According to r2SCAN+rVV10, the ligand transfer F* + NbCl5 → Cl* + NbFCl4, which hands Cl to the added Al atom (originally bonded to 5 F) on (01-12) face of α-AlF3 after addition of one AlF3 formula unit (1.92 nm² cell) has a Bader charge of the reacting Al atom at the transition state of 2.62 e, a Bader charge of the reacting F atom at the transition state of -0.70 e, a Bader charge of the reacting Nb atom at the transition state of 2.54 e and a Bader charge of the reacting Cl atom at the transition state of -0.75 e.
At the a collision-limit estimate on CCSD(T)//PBE0-D3(BJ) level, the gas-phase reaction ScCp2Cl → ScCp2 + Cl (remark: not checked against measurements) shows a log10 of an upper bound on the high-pressure rate constant in s⁻¹ (200 °C) of -37.3, a log10 of an upper bound on the high-pressure rate constant in s⁻¹ (300 °C) of -27.9 and a log10 of an upper bound on the high-pressure rate constant in s⁻¹ (400 °C) of -21.2.